{"formula": "gaseous InBr3(SMe2)", "case": "name: tribromo(dimethyl sulfide)indium", "xc": "ωB97X-D3(BJ)", "stockholder (Hirshfeld) charge on In [e]": 0.41, "Hirshfeld (stockholder) charge of each Br atom [e]": -0.24, "Hirshfeld charge on the dimethyl sulfide ligand [e]": 0.33}
{"formula": "free pair of neutral arsenic and zirconium atoms", "case": "lowest electronic state found, unrestricted calculation", "xc": "scalar-relativistic MP2", "remark": "unlike r2SCAN's", "twice the total spin projection (2S_z) at 1.6 Å": 1}
{"formula": "low-density amorphous InGaZnO4 (4.75 g/cm³)", "case": "Ga atom (bonded to 4 O; 2.53 Å from the defect) at interstitial H (charge -1; as a hydroxyl; nearest metals Ga at 2.4 Å, Ga at 2.5 Å, Zn at 2.5 Å, Zn at 3.2 Å and In at 3.4 Å)", "xc": "HSE06 on r²SCAN geometries", "remark": "such values missed their lab check; a learned potential made the glass; metals trap two of the electrons, and in HSE06 such forms are almost never as stable as charge +1; includes a lasting rearrangement of the glass", "quadrupole interaction constant C_Q of the ⁷¹Ga nucleus [MHz]": 13.7}
{"formula": "bare Cu(111) slab", "case": "Ge atom (bonded to 3 Cu of the surface) of reacted GeCl2 (split into Ge (on Cu) and 2 × Cl (on Cu)), coverage 1.14 × 10¹⁴ cm⁻²", "xc": "RPBE ΔSCF on r²SCAN+rVV10 geometries", "remark": "not checked against measurements; a 3p hole stands in for the 3d one; other products may be lower", "ΔE_B(Ge 3d5/2) relative to Ge bound to 2 Cl in GeCl2(g), with the adsorbate-free work function φ added to the Fermi-referenced E_B [eV]": -5.27}
{"formula": "zinc-blende SiGe", "sg": "F-43m", "case": "interstitial Hf, an ordered alloy, in the lowest form on its migration path", "xc": "DFT (r2SCAN)", "remark": "not checked against measurements", "ΔV_rel (q = +1, E_F = E_V) [Å^3]": 17.2, "relaxation volume ΔV_rel of the +1 charge state, Fermi energy at the conduction band edge [Å^3]": 14.4}
{"formula": "α-cristobalite SiO2(101) surface with a single-silanol density of 4.9 nm⁻²", "case": "reaction O-SiMe2(NMe2)* + O3 → O-SiMe(NMe2)(CH2-OOOH)* (oxidant's insertion; following O-H* + SiMe2(NMe2)2 → O-SiMe2(NMe2)* + HNMe2; the grafted Si is bonded to one O of the surface), 1.63 nm² slab cell", "xc": "RPBE//r²SCAN+rVV10", "remark": "not checked against measurements; an electron probably moves on adsorption; the surface has already gained unpaired spins", "adsorption energy before reaction (negative if bound) [eV]": -0.09}
{"formula": "cobalt disilicide", "sg": "Fm-3m, #225", "case": "migration of the Mo interstitial", "xc": "RPBE on r²SCAN geometries", "remark": "not checked against measurements", "3D migration barrier [eV]": 2.69, "solution energy at the highest saddle point, relative to bulk Mo [eV]": 2.92}
{"formula": "amorphous gallium zinc oxide with an atomic Ga:Zn ratio of 1:5", "case": "Zn atom (bonded to 4 O; 3.31 Å from the defect) at interstitial H (charge -1; as H on metal; nearest metals Zn at 1.6 Å, Zn at 2.7 Å, Zn at 2.8 Å, Zn at 3.0 Å and Zn at 3.2 Å)", "xc": "LAK on r²SCAN geometries", "remark": "such values missed their lab check; a learned potential made the glass; usually not the lowest form at this charge; includes a lasting rearrangement of the glass", "C_Q (e²qQ/h) of ⁶⁷Zn [MHz]": -21.4}
{"formula": "NH3 on fluorinated α-Al2O3(1-102), terminal F density 8.2 nm⁻², bridging F density 8.2 nm⁻²", "case": "adsorbed as the whole molecule, 0.82 per square nanometre", "xc": "r²SCAN+rVV10", "remark": "not checked against measurements; the surface is metastable, as it has a lower form; a bond of the surface opens", "ΔE_ads (negative means binding) [eV]": -1.62}
{"formula": "CO2* on Si-terminated Mo3Si(110)", "xc": "detailed balance with unit sticking on r²SCAN+rVV10//rev-vdW-DF2", "remark": "the same calculation in rev-vdW-DF2 missed its lab check on binding energies", "log10 k_des (s⁻¹) at 200 °C": 11.7, "log10 k_des (s⁻¹) at 300 °C": 12.6, "log10 k_des (s⁻¹) at 400 °C": 13.1}
{"formula": "molybdenum", "sg": "Im-3m, #229", "case": "substrate-free layer, 0.45 nm thick, parallel to the (110) plane, 2 ML, T = 300 K, I ∥ [1-1-1]", "xc": "RPBE on rescaled r²SCAN geometries", "remark": "not checked against measurements", "ballistic-limit G/W [G₀/nm]": 10.2, "Sharvin conductance per unit area [×10¹⁵ S/m²]": 1.76, "ballistic conductance per unit area relative to bulk": 1.44, "bulk-normalized conductivity (CRTA, same τ as bulk)": 1.15}
{"formula": "Ba2PdP3", "sg": "P21/c, #14", "case": "structure optimized with r2SCAN, axes chosen so that c > b > a", "xc": "LAK + Boltzmann transport with a constant mean free path", "remark": "not checked against measurements; without dispersion, so weakly bound layers or chains may lie too far apart", "transverse ordinary magnetoresistance Δρ/ρ_0 (three-axis mean, B × mean free path = 100 T·nm) [%]": 4.4, "transverse ordinary magnetoresistance Δρ/ρ_0 (three-axis mean, B × mean free path = 1000 T·nm) [%]": 86, "ordinary (orbital) longitudinal magnetoresistance averaged over three axes at a field–mean-free-path product of 100 T nm [%]": 2.7, "ordinary (orbital) longitudinal magnetoresistance averaged over three axes at a field–mean-free-path product of 1000 T nm [%]": 41}
{"formula": "monoclinic HfO2", "sg": "P21/c", "case": "Ba on Hf's site, net spin 0 μB at charge 0 and 1 μB at charge -1", "xc": "DD-r²SCAN", "remark": "one charge is never the lowest (negative U); from an extrapolated curve; such barriers missed their lab check, and real ones can be far lower", "classical activation energy for electron capture at charge 0, from the CC diagram [eV]": 0.02, "Marcus barrier height for electron trapping at the defect with charge 0 [eV]": 0.11}
{"formula": "vitreous Al2SiO5", "case": "reaction Al-O + HF → Al-F + H-O of one molecule with one Al-O bond, one typical site with d(Al–O) = 1.8 Å, CN(attacked Al) = 4 O, CN(leaving O) = 1 Si + 2 Al, angles at O = 92° and 138° to this bond", "xc": "PBE0-D3(BJ) on r²SCAN+rVV10 geometries", "remark": "not checked against measurements; a learned potential made the glass; other bonds change too; the search is unsure in glasses with a metal", "pre-reaction complex (PRC) formation energy from the free gas molecule and the empty glass host [eV]": 0.75}
{"formula": "yttrium monosilicide", "sg": "Cmcm, #63", "case": "Y antisite on the Si site", "xc": "r²SCAN + dilute-defect thermodynamics with r²SCAN vibrations", "remark": "not checked against measurements; uses lower magnetic states in which it wasn't relaxed", "log10 c_eq (per lattice site) at 400 °C, stoichiometric composition": -33.7, "lg c_d at thermal equilibrium, 400 °C, +0.2 at.% Si off stoichiometry, c_d per lattice site": -49.6, "lg c_d at thermal equilibrium, 400 °C, +0.2 at.% Y off stoichiometry, c_d per lattice site": -8.6}
{"formula": "monoclinic zirconium(IV) oxide", "sg": "P21/c, #14", "case": "vacancy–Ge defect pair (Va_O–Ge_Zr), charge 0, on the O site with 3 Zr at 2.05 to 2.16 Å, atom: O with 1 Ge at 1.97 Å and 2 Zr at 2.03 to 2.06 Å, 2.0 Å from the defect", "xc": "r²SCAN ΔSCF", "remark": "such values missed their lab check", "O 1s core-level shift relative to the same site in the perfect crystal [eV]": 0.15, "O 1s XPS chemical shift vs. the mean of all oxygen sites in the defect-free crystal [eV]": -0.07, "initial-state contribution to the O 1s core-level shift relative to the same site in the perfect crystal [eV]": 0.22, "final-state term of the O 1s CLS (referenced to the equivalent site in the defect-free bulk) [eV]": -0.07}